Computed values

α-cristobalite SiO2(101) terminated by 4.9 non-geminal single silanol groups per nm², reaction O-H* + SiMe3(OMe) + NH3 → O-SiMe3* + MeOH + NH3 (first ligand exchange), 1.63 nm² supercell | RPBE//r2SCAN+rVV10 (remark: not checked against measurements) | pre-reaction co-adsorption energy of both molecules, negative for binding: -0.34 eV | E_rxn (separated products vs. separated reactants): -0.08 eV | ΔE_rxn from the separated reactants to the separated products, at the most favourable site found: -0.09 eV | reaction energy ΔE, separated reactants → adsorbed products (before desorption): 0.00 eV | total desorption energy of the two gaseous products: -0.08 eV
(2×1)-reconstructed Si(100) carrying one H on every dimer atom, etch step (*Si)2SiF2 + HF(g) + NH3(g) → (*Si)SiF3 + *SiH + NH3(g) (HF breaking the Si-Si back bond, with NH3 as the proton's relay; once the site has reacted with 1 HF), 1.18 nm² supercell | r2SCAN+rVV10 (remark: not checked against measurements) | E_coads of both molecules before reaction (negative if bound): -1.04 eV | reaction energy at infinite separation of both reactants and products: -1.29 eV | reaction energy before product desorption, relative to the separated reactants: -1.53 eV | desorption energy of the volatile product: 0.24 eV